When CdHgTe2 [P-4m2] (at 3 GPa) is calculated with PBEsol, the volume strain ε_V is -6.022 %.
When KSrIn₃P₄ [P4̄3m, no. 215] is calculated with PBEsol, the lowest optical phonon frequency at Γ (imaginary shown as negative) is 61.52 cm-1.
We ran PBE on ordered Ta₀.₇₅Nb₀.₂₅Co₂ [R3m, no. 160] (no spin) and found that its average volume per atom is 12.6 Å³ per atom.
We ran WC on PbCdS2 [P3m1] (at 1 GPa) and found that its conduction-band effective mass is 0.40 m_0.